Simulation summary

Calculations on O4TaY(100) (Pmn21) (10.6 Å film) with HSE06 yield a distance between the film's outermost nuclei of 10.39 Å.
Calculations on BrClHTl(010) (Cm) (10.0 Å film) with PBEsol yield a distance between the film's outermost nuclei of 7.933 Å and a shortest distance between two atoms of 1.379 Å.
With HSE06, we obtain for the (110) surface of SrHN (I4mm) (10.6 Å film) a distance between the film's outermost nuclei of 9.862 Å and a shortest distance between two atoms of 1.029 Å.
With PBEsol, we obtain for BrEu2H3(11-20) (P-3m1) (4.0 Å film) a distance between the film's outermost nuclei of 2.421 Å and a shortest distance between two atoms of 2.308 Å.
Calculations on KCO2H(100) (Cmcm) (5.8 Å film) with r²SCAN yield a distance between the film's outermost nuclei of 5.083 Å and a shortest distance between two atoms of 1.113 Å.
With HSE06, we obtain for the (001) surface of KBH4 (P42/nmc) (9.8 Å film) a distance between the film's outermost nuclei of 8.069 Å and a shortest distance between two atoms of 1.224 Å.
Calculations on the (010) surface of K5H3F2 (C2/m) (5.8 Å film) with r²SCAN yield a distance between the film's outermost nuclei of 3.906 Å and a shortest distance between two atoms of 2.587 Å.
With HSE06, we obtain for trigonal H6K2Si(11-20) (5.3 Å film) a distance between the film's outermost nuclei of 4.431 Å and a shortest distance between two atoms of 1.552 Å.
Calculations on the (100) surface of Co3Al2B2 (Cmmm) (7.3 Å film) with PBEsol (remark: doubtful: the cell's symmetry or starting geometry may have kept it from a lower structure) yield a distance between the film's outermost nuclei of 5.928 Å.
With PBEsol, we obtain for AgAlBaH6(110) (F-43m) (8.1 Å film) a distance between the film's outermost nuclei of 7.904 Å and a shortest distance between two atoms of 1.653 Å.
With HSE06, we obtain for the (100) surface of Rb2SiH5F (I4mm) (8.6 Å film) a distance between the film's outermost nuclei of 7.910 Å and a shortest distance between two atoms of 1.568 Å.
Calculations on HKNaP(11-20) (P3m1) (7.4 Å film) with HSE06 yield a distance between the film's outermost nuclei of 6.319 Å and a shortest distance between two atoms of 1.434 Å.
Calculations on the (001) surface of MgLa2 (Cmcm) (11.4 Å film) with r²SCAN (remark: doubtful: the cells may differ in a second way, such as a distortion that only some of them made, so their differences needn't come from the stated change) yield a distance between the film's outermost nuclei of 8.974 Å.
With HSE06, we obtain for AsCsH(010) (C2/m) (8.5 Å film) a distance between the film's outermost nuclei of 5.776 Å and a shortest distance between two atoms of 1.541 Å.
With r²SCAN, we obtain for BaIr(10-10) (P63/mmc) (11.3 Å film) (remark: doubtful: the cells may differ in a second way, such as a distortion that only some of them made, so their differences needn't come from the stated change) a distance between the film's outermost nuclei of 11.12 Å.
With HSE06, we obtain for FH2K3(100) (Immm) (9.7 Å film) a distance between the film's outermost nuclei of 7.722 Å and a shortest distance between two atoms of 2.537 Å.
Calculations on HLaO(110) (F-43m) (7.9 Å film) with HSE06 yield a distance between the film's outermost nuclei of 6.502 Å and a shortest distance between two atoms of 2.287 Å.
Calculations on the (110) surface of BeH2 (I-42d) (11.1 Å film) with HSE06 yield a distance between the film's outermost nuclei of 10.67 Å and a shortest distance between two atoms of 1.345 Å.
Calculations on BaBiHMg(100) (P4/nmm) (9.4 Å film) with HSE06 yield a distance between the film's outermost nuclei of 7.210 Å and a shortest distance between two atoms of 2.496 Å.
With HSE06, we obtain for H6IrNaRa(110) (F-43m) (8.4 Å film) a distance between the film's outermost nuclei of 7.740 Å and a shortest distance between two atoms of 1.657 Å.
With HSE06, we obtain for HLa2LiO3(010) (Immm) (7.5 Å film) a distance between the film's outermost nuclei of 6.321 Å and a shortest distance between two atoms of 1.780 Å.
Calculations on HHoO(110) (F-43m) (9.2 Å film) with PBEsol yield a distance between the film's outermost nuclei of 7.768 Å and a shortest distance between two atoms of 2.130 Å.
Calculations on CoNi3Pt2(010) (Cm) (5.3 Å film) with r²SCAN (remark: doubtful: the cells may differ in a second way, such as a distortion that only some of them made, so their differences needn't come from the stated change) yield a distance between the film's outermost nuclei of 4.213 Å and a shortest distance between two atoms of 2.260 Å.
With HSE06, we obtain for Ca2H6Ru(111) (Fm-3m) (12.3 Å film) a distance between the film's outermost nuclei of 10.29 Å and a shortest distance between two atoms of 1.703 Å.
Calculations on AgAlCu2(110) (P4mm) (8.7 Å film) with r²SCAN (remark: doubtful: the cells may differ in a second way, such as a distortion that only some of them made, so their differences needn't come from the stated change) yield a distance between the film's outermost nuclei of 6.625 Å.
Calculations on H2InO5P(001) (P-1) (13.0 Å film) with HSE06 yield a distance between the film's outermost nuclei of 11.86 Å and a shortest distance between two atoms of 0.974 Å.
Calculations on BrHIn(001) (C2/m) (13.4 Å film) with PBEsol yield a distance between the film's outermost nuclei of 11.51 Å and a shortest distance between two atoms of 0.763 Å.
With HSE06, we obtain for the (100) surface of BaHAt (P4/nmm) (11.8 Å film) a distance between the film's outermost nuclei of 9.981 Å and a shortest distance between two atoms of 2.561 Å.
With r²SCAN, we obtain for CrNbRuTa(110) (P4mm) (8.7 Å film) (remark: doubtful: the cells may be in different spin or electronic states, so their differences needn't come from the stated change) a distance between the film's outermost nuclei of 6.655 Å and a shortest distance between two atoms of 2.505 Å.
Calculations on Al2AsB2N3(010) (Cm) (4.0 Å film) with r²SCAN (remark: doubtful: a label or description may not fit the structure that was computed) yield a distance between the film's outermost nuclei of 4.647 Å.
Calculations on BaFeH8Mg2(10-10) (P-3m1) (3.9 Å film) with HSE06 yield a distance between the film's outermost nuclei of 2.639 Å and a shortest distance between two atoms of 1.593 Å.
With HSE06, we obtain for AsCaHZn(11-20) (R-3m) (4.1 Å film) a distance between the film's outermost nuclei of 2.389 Å and a shortest distance between two atoms of 1.675 Å.